First-principles data

crystal; space group; method; result
Ag2ScY3; P4/mmm, no. 123; DFT-HSE06; density of states within about 0.2 eV of the Fermi energy 0.778 states/eV per atom
CCrN2Nb2; Immm, no. 71; DFT-HSE06; calculated energy gap 0.0 eV